Calculated properties

Within r2SCAN, a neutral Cu-on-Au antisite (site 3 of 3) in MnAu5Cu2 (Pbam) (32-atom cell) is found to have an electronic DOS in a window of about ±0.4 eV centered on the Fermi energy of 0.302 states/eV per atom, a spin polarization near EF of -12.75 %, a total spin moment per cell of 17.87 μB and a max. atomic spin moment ms of 4.305 μB.
Within HSE06, a neutral Rh-on-Si antisite in YRh2NiSi2 (Imma) (36-atom cell) is found to have an electronic DOS in a window of about ±0.4 eV centered on the Fermi energy of 0.258 states/eV per atom.
Within r2SCAN, RuO2 (Pa-3) is found to have an electronic DOS in a window of about ±0.4 eV centered on the Fermi energy of 0.519 states/eV per atom.
B2 cobalt monosilicide was studied in LAK, where its electronic DOS in a window of about ±0.4 eV centered on the Fermi energy equals 0.195 states/eV per atom, its spin polarization near EF equals 4.26 % and its max. atomic spin moment ms equals 1.031 μB.
Tungsten replacing chromium in Ti2CrPt9 (P4/mmm) (1 of 4 replaced) was studied in r2SCAN, where its electronic DOS in a window of about ±0.4 eV centered on the Fermi energy equals 0.584 states/eV per atom, its spin polarization near EF equals 35.00 % and its max. atomic spin moment ms equals 3.680 μB.
Within PBEsol, Na substituting for Ti in TiAl2 (Cmmm) (1 in 12) is found to have an electronic DOS in a window of about ±0.4 eV centered on the Fermi energy of 0.501 states/eV per atom.
Within r2SCAN, platinum replacing palladium (site 2 of 3) in La2Pd4AuSb3 (C222) (1 of 12 replaced) is found to have an electronic DOS in a window of about ±0.4 eV centered on the Fermi energy of 0.416 states/eV per atom.
Niobium replacing tantalum (site 3 of 3) in Ta5Ru3 (P4/mmm) (1 of 20 replaced) was studied in HSE06 (remark: doubtful: the cells may differ in a second way, such as a distortion that only some of them made, so their differences needn't come from the stated change), where its electronic DOS in a window of about ±0.4 eV centered on the Fermi energy equals 0.654 states/eV per atom.
Cobalt replacing palladium (site 1 of 4) in Pd20Te7 (R-3) (1 of 20 replaced) was studied in LDA, where its electronic DOS in a window of about ±0.4 eV centered on the Fermi energy equals 0.559 states/eV per atom, its spin polarization near EF equals -19.21 %, its total spin moment per cell equals 1.611 μB and its max. atomic spin moment ms equals 1.471 μB.
Within LDA, Ba6NiCu (P-31c) is found to have an electronic DOS in a window of about ±0.4 eV centered on the Fermi energy of 0.968 states/eV per atom.
Zirconium replacing scandium in B1 scandium(III) nitride (1 of 16 replaced) was studied in r2SCAN, where its electronic DOS in a window of about ±0.4 eV centered on the Fermi energy equals 0.074 states/eV per atom.
A neutral vacancy on the rhodium sublattice in FeRh2Al3 (P4/mmm) (24-atom supercell) was studied in HSE06, where its electronic DOS in a window of about ±0.4 eV centered on the Fermi energy equals 0.199 states/eV per atom.